Formula  Space group  Theory  Result
orthorhombic Y3Pt2Ga7  Cmmm  DFT-r2SCAN  shortest Pt–Ga bond length 2.45 Å; shortest Y–Ga bond length 2.97 Å
monoclinic Ba4GaBr3  P2/c  r2SCAN+rVV10  shortest Ba–Ga bond length 3.19 Å; shortest Ba–Br bond length 3.31 Å
orthorhombic Y3AuO  Cmcm  DFT-r2SCAN  shortest Y–O bond length 2.47 Å; shortest Y–Au bond length 2.97 Å
Zr4NiCu  I422  DFT-r2SCAN  shortest Ni–Cu bond length 2.59 Å; shortest Zr–Ni bond length 2.78 Å
tetragonal SrAg2SnGe  I4mm  DFT-r2SCAN  shortest Sn–Ge bond length 2.65 Å; shortest Ag–Ge bond length 2.67 Å; shortest Sr–Ge bond length 3.48 Å
La2Pt3  Immm  DFT-r2SCAN  dNN(Pt–Pt) 2.73 Å; shortest La–Pt bond length 3.01 Å
tetragonal Ca2PtCu3Ga4  P-4m2  DFT-r2SCAN  shortest Cu–Ga bond length 2.43 Å; shortest Pt–Ga bond length 2.49 Å; shortest Ca–Cu bond length 3.13 Å
tetragonal Sc2Mg2CuAu2Zn  P-4m2  DFT-r2SCAN  shortest Mg–Au bond length 2.82 Å; shortest Mg–Cu bond length 2.82 Å; shortest Sc–Au bond length 2.82 Å; shortest Sc–Cu bond length 2.82 Å; shortest Mg–Zn bond length 2.85 Å
Cs2NpO2(SO4)2  P21/c  r2SCAN+U  shortest S–O bond length 1.45 Å; shortest Np–O bond length 1.76 Å; shortest Cs–O bond length 3.07 Å
Pt2PdGa  Fmmm  DFT-r2SCAN  shortest Pd–Ga bond length 2.53 Å; shortest Pt–Ga bond length 2.53 Å
orthorhombic MgCo6As3P  Amm2  DFT-r2SCAN  shortest Co–P bond length 2.18 Å; shortest Co–As bond length 2.27 Å; shortest Mg–P bond length 2.68 Å
rhombohedral Sc5PTe4  R-3m  DFT-r2SCAN  shortest Sc–P bond length 2.66 Å; shortest Sc–Te bond length 2.91 Å